Calculations on ZrSi (001) (Cmcm) on AlN (10-10) (P63mc) with r²SCAN+rVV10 yield a shortest nearest-neighbor distance across the interface of 2.20 Å and a potential step due to the interface dipole of 0.0999 eV.